Simulation summary

HSE06 ΔSCF on r2SCAN geometries predicts that the complex formed by hafnium incorporated on the yttrium sublattice and silicon incorporated on the yttrium sublattice in C-type Y2O3 (charge -2, on the Y site with 6 O at 2.25 to 2.33 Å and the Y site with 6 O at 2.28 Å, atom: Si with 2 O at 1.77 to 1.81 Å, part of the defect) (remark: such values missed their lab check; the frozen core may make Si's shifts 10 to 20% too large) has a core-level Si 2p binding-energy shift (relative to Si on Y's site at charge +1) of -4.23 eV. PBEsol gives the band of the Si-O stretch of OH bonded to Si (mixed with the bend of OH bonded to Si; motion of the slab's own bonds; 7 modes per cell) at the reacting site before the step O-SiMe3* + BCl3 → O-BCl2* + SiMe3Cl (earlier: SiMe3(NMe2) binds at O-H and loses NMe2 as HNMe2) on α-cristobalite SiO2(101) with a single-silanol density of 4.9 nm⁻² (simulation cell of 1.6 nm²) (remark: such values missed their lab check in r2SCAN+rVV10) a harmonic wavenumber (intensity-weighted mean) of 904 cm-1. PBEsol on HSE06 geometries predicts that beryllium incorporated on the carbon sublattice in 4H-SiC (4H polytype, charge +3, spin 1/2, on the quasi-cubic site of C, about C1 symmetry, nucleus: C with 1 Be at 1.83 Å and 4 Si at 1.89 to 1.95 Å, 4.94 Å from the atom with the most spin) has an isotropic ¹³C hyperfine coupling a of 31.9 MHz, an axial ¹³C hyperfine coupling b (A∥ = a + 2b) of 6.02 MHz and a net spin on the atom (in its Voronoi cell) of 0.065 electrons. LAK on r2SCAN geometries gives α-Ga2O3 (R-3c) with F on 2.08% of the O sites (1.3×10²¹ cm⁻³) (periodic array of neutral dopants, at the undoped r2SCAN lattice, no spin-orbit coupling) (remark: the same calculation in HSE06 missed its lab check) a Fermi level above the valence band edge of 5.018 eV, an optical effective mass of the electrons of 0.440 m_e and a unscreened plasma energy of 2.02 eV. r2SCAN predicts that Cl on S's site next to interstitial H in 2H-WS2 (P63/mmc) (2H polytype, at the measured lattice, charge 0, Cs symmetry, local vibrational mode: the 6th highest of 6, mostly of atoms other than the defect's H, in a phonon gap) has a share of the mode's kinetic energy (on a Cl 1.85 Å from the defect's H) of 0.75. r2SCAN gives a Ga atom (bonded to 4 O; 3.20 Å from the defect) at an O vacancy holding two H (charge +2; as one H on metal and a hydroxyl; the missing O was bonded to 2 Ga and 1 Zn; nearest metals Zn at 1.7 Å, Ga at 1.8 Å, Ga at 3.0 Å, Ga at 3.1 Å and Ga at 3.6 Å) in a-Ga-Zn-O (cation ratio Ga:Zn = 1:1) (remark: not checked against measurements; a learned potential made the glass; includes a lasting rearrangement of the glass; without the cell's charged background, about 0.2 eV higher per unit of positive charge; with the core hole its sign may differ) an initial-state Ga 1s binding-energy shift (relative to its element's mean in the defect-free film) of -0.27 eV and an initial-state Ga 1s binding-energy shift (relative to the same atom without the defect) of -0.01 eV. r2SCAN gives N on O's site near the interface of amorphous HfO2 on amorphous InGa3Zn2O8 (0.1 Å into the amorphous InGa3Zn2O8 from interface 1, at a site bonded to 2 Hf + 1 In, Fermi level at the VBM of amorphous InGa3Zn2O8, against N2 molecules and O2 molecules) (remark: one site in one model; includes a wider rearrangement of the stack; not converged with the cell's size; its depth differs with its charge; not checked against measurements) a formation energy (charge +1) of 2.71 eV. RPBE//r2SCAN+rVV10 predicts that the ligand transfer F* + Al(CH3)3 → CH3* + AlF(CH3)2, which hands CH3 to a top Hf atom (originally bonded to 5 F and 3 O; already with 1 CH3 in place of as many F) on fluorinated monoclinic HfO2(-111), with 18.3 F per nm² (1.31 nm² cell) (remark: not checked against measurements; the starting surface has a lower form; the surface is metastable, as it has a lower form) has an adsorption energy before reaction (negative if bound) of 0.06 eV and a reaction energy (from the separated reactants to the separated products, in the surface's lowest form found) of 0.78 eV. r2SCAN+rVV10 predicts that the removal of one surface atom as Nb(g) on bare Nb(110) following iodine adsorption, 4.3 × 10¹⁴ cm⁻² I added (cell area 0.92 nm²) (remark: not checked against measurements; an upper bound) has a removal energy (at the easiest site found, with any ligands taken from the surface) of 8.01 eV. DD-PBE0 + transition-state theory with r2SCAN prefactors gives interstitial H in amorphous Sn-Zn oxide (Sn:Zn = 1:1) (mean over sites) (remark: a learned potential made the glass; not checked against measurements; in r2SCAN it would probably ionise first at some sites) a log10 of the lowest-barrier hop's rate per second (charge -1, H moves among the metals, at 100 °C) of 0.2, a log10 of the lowest-barrier hop's rate per second (charge -1, H moves among the metals, at 250 °C) of 3.9 and a log10 of the lowest-barrier hop's rate per second (charge -1, H moves among the metals, at 400 °C) of 5.9. optB88-vdW//rev-vdW-DF2 gives the reaction Ni(acac)2* → Ni(CH3C(O)CHC(CH2)O)(acac)* + H* on Ni/Si-terminated NiSi(111) precovered with 7.8 Ni per nm² (1.54 nm² cell, acac: acetylacetonate) (remark: the same calculation in rev-vdW-DF2 missed its lab check on clean surfaces' barriers; it binds differently on the clean surface) an energy of the transition state less that on the clean surface, both relative to the gas of 0.10 eV. transition-state theory on r2SCAN+rVV10 gives the etch step *TiBr2 + HBr(g) → *TiBr2-Br + H (on 1 O), where Br is shared with Ti (HBr splitting its H-Br bond; once the site has reacted with 2 HBr) on bare TiO2 anatase (001) (cell area 1.28 nm²) (remark: not checked against measurements; the reference surface relaxed to a lower form; the surface is metastable, as it has a lower form) a log10 of the rate of crossing the barrier in s⁻¹ (from the gas at 1 Torr, per free site, 25 °C) of -7.8, a log10 of the rate of crossing the barrier in s⁻¹ (from the gas at 1 Torr, per free site, 250 °C) of -3.4, a log10 of the rate of crossing the barrier in s⁻¹ (from the gas at 1 Torr, per free site, 600 °C) of -1.0, a log10 of the rate constant of crossing the barrier in s⁻¹ (from the adsorbed state, 25 °C) of -2.7, a log10 of the rate constant of crossing the barrier in s⁻¹ (from the adsorbed state, 250 °C) of 3.5 and a log10 of the rate constant of crossing the barrier in s⁻¹ (from the adsorbed state, 600 °C) of 6.8. optB88-vdW//rev-vdW-DF2 gives SiHOC(CH3)(CHC(CH3)(O))* → SiOC(CH3)(CHC(CH3)(O))* + H* on Rh(100) (remark: the same calculation in rev-vdW-DF2 missed its lab check; the path may rise further; only an estimate, as no saddle converged) an activation barrier from the adsorbed reactant of 0.58 eV. r2SCAN gives Mo on In's site next to Zn on In's site in bixbyite In2O3 (Ia-3) (in its lowest form at each charge) (remark: not checked against measurements) a relaxation volume (charge +1, Fermi level at the valence band top) of -6.2 Å³ and a relaxation volume (charge +1, Fermi level at the conduction band bottom) of -0.8 Å³. r2SCAN + T-matrix gives a substitutional sulfur atom in diamond cubic Si (neutral charge state) (remark: not checked against measurements; rough, as its electronic state depends on the k-points; sensitive to a small gap between the defect's levels) a lowest resonant phonon-scattering frequency (sharp or broad, from the scattering phase shifts) of 2.7 THz. r2SCAN+rVV10 gives a shorted capacitor of wurtzite GaN (0001) between MoO2-ended SrMoO3(001) electrodes (8 cation planes thick, cubic perovskite SrMoO3 strained to fit the film, abrupt single-domain model) (remark: this method missed its lab check; a band edge is near the Fermi level in r2SCAN+rVV10, so carriers may spill into the film; includes any change in the interface's bonding) a change in the electron barrier on polarization switching (pointing away from the electrode minus toward it) of 1.20 eV and an effective screening length of 0.042 Å. HSE06+D3(BJ) predicts that an S vacancy in the near-interface region of amorphous HfO2 on a single MoS2 layer (1.5 Å into monolayer MoS2 from interface 1, site bonded to 3 Mo) (remark: one site in one model; this method missed its lab check) has an isotropic Mo-95 hyperfine coupling of the atom with the most spin (charge state -2) of 33.5 MHz. CCSD(T)//ωB97X-D3(BJ) predicts that the protolytic elimination of HF from TiF4 + PH3 to form Ti(PH2)F3 in the gas phase (remark: the same calculation in ωB97M-V missed its lab check on activation energies; its basis overbinds saddles with such heavy atoms, so the barrier is probably too low) has an activation enthalpy at 298 K (from separated reactants, singlet path) of 161.7 kJ/mol. harmonic transition-state theory on r2SCAN+rVV10//rev-vdW-DF2 predicts that the reaction Si2H6* → SiH3SiH2* + H* on Si-terminated IrSi(011) (axes b < a < c) precovered with 2.5 CH2CHCH2 per nm² (1.57 nm² cell) (remark: the same calculation in rev-vdW-DF2 missed its lab check on clean surfaces' barriers; the saddle has no imaginary mode on a rigid slab; the saddle is mainly another motion than the bond's breaking) has a log10 of the backward rate constant in s⁻¹ (300 °C, per site at unit coverages) of -9.1 and a log10 of the reaction probability per collision from the gas (300 °C, if the layer doesn't block it) of -2.7. HSE06 gives tantalum at an interstitial site in zincblende GaAs (F-43m, #216) (ground-state configuration in each charge state) a transition level above the valence band top at a hydrostatic volume change of -1.5% (+2/+1) of 0.875 eV, a transition level above the valence band top at a hydrostatic volume change of +1.5% (+2/+1) of 0.909 eV, a transition level above the valence band top at -2% biaxial strain in the (001) plane in the most favourable orientation (+2/+1) of 0.738 eV, a transition level above the valence band top at +2% biaxial strain in the (001) plane in the most favourable orientation (+2/+1) of 0.746 eV, a transition level above the valence band top at -1% strain under uniaxial stress along [110] in the most favourable orientation (+2/+1) of 0.812 eV and a transition level above the valence band top at +1% strain under uniaxial stress along [110] in the most favourable orientation (+2/+1) of 0.853 eV. ωB97M-V without VV10//ωB97X-D3(BJ) gives gaseous Hf(NHtBu)(OMe)3 (name: (tert-butylamido)trimethoxohafnium) a dipole moment of 0.12 D. r2SCAN predicts that BaF2 (Fm-3m) (fluorite-type structure, in shear on (001) along [100], other stresses relaxed) (remark: on a k-mesh that may miss the band edges) has a calculated band gap (at 0% shear strain) of 7.41 eV, a calculated band gap (at 1.4% shear strain) of 7.40 eV, a calculated band gap (at 3.5% shear strain) of 7.40 eV, a calculated band gap (at 7% shear strain) of 7.38 eV, a calculated band gap (at 10.5% shear strain) of 7.37 eV and a calculated band gap (at 14% shear strain) of 7.30 eV. PBEsol on r2SCAN geometries predicts that an Nb atom occupying an Zr site in amorphous Zr41Si11N48 (arithmetic mean over sites) (remark: not checked against measurements; a learned potential made the glass; sites were chosen for an easy hop of the host's atom) has a binding energy to a neighbouring Zr vacancy (positive if they attract) of 0.04 eV. rev-vdW-DF2 gives the reaction of adsorbed Ta(CH3O)5(NH) with adsorbed H to form adsorbed Ta(CH3O)4(NH) and CH3OH on the N-terminated (10-11) surface of ε-TaN (remark: a much lower path may exist; further bonds break past the saddle) a Ta-O distance in the transition state (breaking bond) of 2.28 Å, a O-H distance in the transition state (forming bond) of 1.24 Å, a magnitude of the transition state's imaginary frequency (rigid slab) of 1056 cm-1, a net Bader charge on the adsorbate in the transition state of -1.09 e and a zero-point correction to the forward barrier of -0.03 eV.